DFT results

ordered Ba$_{0.5}$Sr$_{0.5}$CrO$_3$ in Fm-3m, +3% (001) biaxial strain / GGA-PBE (remark: doubtful: differences from other cells or methods may come from unequal k-meshes, smearings or other settings) / maximum site-projected spin moment: 1.412 μ_B
MnCdAsCl in P3m1, at the lattice parameters of CdZnAsCl / PBE+D3(BJ) / maximum site-projected spin moment: 4.206 μ_B